Computed values

Ti₂SiO₆ [P4₂/mnm, tetragonal]; r²SCAN+U; bulk elastic modulus 254 GPa
TaOI₂Br [Cm, monoclinic]; r²SCAN+rVV10; bulk elastic modulus 25 GPa
BiFeO₄ [I4₁md, tetragonal]; r²SCAN; bulk elastic modulus 167 GPa
CsAl2I7 [Pnma]; r²SCAN; bulk elastic modulus 5 GPa
FeRhIn₆ [Pmn2₁, orthorhombic]; GGA-PBEsol; bulk elastic modulus 87 GPa
Fe₃Si₄O₁₂ [P-1, triclinic]; r²SCAN+U+rVV10; bulk elastic modulus 75 GPa
CoMnF₆ [P-1, triclinic]; r²SCAN+U; bulk elastic modulus 37 GPa
Mg7VO8 [Pmmm]; r²SCAN+U; bulk elastic modulus 169 GPa